## tetragonal NbCu2 [I4/mmm]
PBEsol results
bulk modulus B: 175 GPa